[LAK on r2SCAN geometries] amorphous Ga2O3, Ga atom (bonded to 5 O at 1.86 to 2.04 Å), defect-free, quenched sample 8 (remark: such values missed their lab check; a learned potential made the glass; the sign means little, as η is near 1): quadrupole coupling C_Q of ⁷¹Ga = -8.3 MHz
[LAK on r2SCAN geometries] amorphous oxide of Ga and Zn in the atomic ratio 5:1, Ga atom (bonded to 5 O; 3.67 Å from the defect) at an O vacancy holding one H (charge +1; as H on metal; the missing O was bonded to 3 Ga; nearest metals Ga at 1.6 Å, Ga at 1.9 Å, Ga at 2.3 Å, Ga at 3.2 Å and Ga at 3.6 Å) (remark: such values missed their lab check; a learned potential made the glass; includes a lasting rearrangement of the glass): quadrupole coupling C_Q of ⁷¹Ga = 13.7 MHz
[LAK on r2SCAN geometries] In-Ga-Zn oxide (amorphous, 1:3:2 metal atomic ratio), Ga atom (neighbours O at 1.85, 1.87 and 1.87 Å; H at 1.61 Å; nearest metal Zn at 2.87 Å; 1.61 Å from the defect) at an O vacancy holding one H (charge +1; as H on metal; the missing O was bonded to 2 Ga and 2 Zn; nearest metals Zn at 1.7 Å, Ga at 1.9 Å, Ga at 2.3 Å, Zn at 2.4 Å and Ga at 3.4 Å) (remark: such values missed their lab check; a learned potential made the glass): quadrupole coupling C_Q of ⁷¹Ga = 13.8 MHz, field-gradient asymmetry η = 0.40
[LAK on r2SCAN geometries] In-Ga-Zn oxide (amorphous, 2:3:1 metal atomic ratio), Ga atom (bonded to 4 O at 1.80 to 1.92 Å) (the lower in coupling of 2 such), quenched, defect-free, sample ID 3 (remark: such values missed their lab check; a learned potential made the glass): quadrupole coupling C_Q of ⁷¹Ga = 19.0 MHz
[HSE06 on r2SCAN geometries] amorphous oxide of Ga and Zn in the atomic ratio 2:1, Ga atom (bonded to 4 O; 3.94 Å from the defect) at interstitial H (charge +1; as a hydroxyl; nearest metals Ga at 2.3 Å, Ga at 2.4 Å, Ga at 2.6 Å, Ga at 3.3 Å and Ga at 3.3 Å) (remark: such values missed their lab check; a learned potential made the glass): quadrupole coupling C_Q of ⁷¹Ga = -13.3 MHz